Computed values

Formula & Space group & System & Theory & Remark & Result \\
\hline
MgCuAs & P63mc & (10-10) surface, 17.7 Å film & BEEF-vdW & doubtful & work function φ 4.7 eV \\
NdY$_{3}$S$_{6}$ & P2$_{1}$/m & (0 0 1)-oriented surface, 10.6 Å thick film & r²SCAN & - & electron affinity (EA) 4.3 eV \\
ZrIr7 & Fm-3m & neutral H interstitial, 32-atom cell & r2SCAN+SOC & - & density of states within about 0.4 eV of the Fermi energy 0.682 states/eV per atom \\
SrLaPt$_{2}$P$_{2}$ & P-3m1 & - & MACE-MPA-0 (machine-learned potential) & - & G$_{Hill}$ 41.57 GPa; E$_{VRH}$ 109.3 GPa; second-order elastic constant C$_{11}$ 178.4 GPa; second-order elastic constant C$_{12}$ 93.23 GPa; second-order elastic constant C$_{13}$ 54.78 GPa; second-order elastic constant C$_{33}$ 139.9 GPa \\
YCu2O4 & C2/c & Ni substituting for Cu, 1 in 8 & r²SCAN & - & lattice parameter a 7.897 Å; cell parameter along the b axis 9.539 Å; length of lattice vector c 5.591 Å; avg. dopant–NN distance (4 neighbors) 1.851 Å; per-atom volume change ΔV/V$_{0}$ -0.413 % \\
FeNiAs & P31m & - & HSE06 & not the ground state & density of states within about 0.4 eV of the Fermi energy 0.245 states/eV per atom; spin polarization near E$_{F}$ 21.38 %; largest local magnetic moment (spin contribution) 3.269 Bohr magnetons \\
Pb4SeS2 & C2/m & - & HSE06 & - & theoretical E$_{gap}$ 0.0 eV \\
In6Al7 & R-3m & neutral Al vacancy (6-fold site), 26-atom cell, Al-rich & HSE06 & doubtful: it includes the strain energy of another functional's geometry & energy of formation 0.5 eV \\
Sc$_{5}$Co$_{4}$Sn & P4/mmm & (1 1 0)-oriented surface, 4.3 Å thick film & HSE12s & - & density of states within about 0.2 eV of the Fermi energy 0.616 states/eV per atom; spin polarization near E$_{F}$ -9.66 % \\
BiRhBr$_{6}$ & C2 & isolated sheet, 1-layer & r2SCAN+rVV10 & doubtful & harmonic mean of the directional hole effective masses 5.028 m_e \\
Au$_{2}$ZnAl$_{2}$ & Pmmn & - & r²SCAN & - & theoretical E$_{gap}$ 0.0 eV \\
Mg$_{2}$Sc$_{3}$Ni$_{2}$ & - & (110) slab, approximately 11 Å thick, indexed in the ordered unit cell, with Li on the outermost Mg sites & HSEsol & - & theoretical E$_{gap}$ 0.0 eV \\